{"compound": "cation-codoped polar orthorhombic HfO₂ containing Gd (3.12% of cation sites) and Ta (3.12% of cation sites)", "system": "relaxed lattice parameters and positions (zero stress), one Hf₃₀GdTaO₆₄ SQS, no configurational averaging", "method": "r2SCAN+rVV10", "average Bader charge of Gd [e]": 2.21, "average Bader charge of Hf [e]": 2.73, "average Bader charge of Ta [e]": 3.04, "average Bader charge of O [e]": -1.36}
{"compound": "SiH₃F(ads) → SiH₂F(ads) + H(ads) on Si-terminated NiSi₂(111)", "method": "r2SCAN+rVV10//rev-vdW-DF2", "remark": "the same calculation in rev-vdW-DF2 missed its lab check", "forward activation barrier from the adsorbed reactant [eV]": 0.69, "apparent activation energy relative to the gas-phase reactant [eV]": 0.44}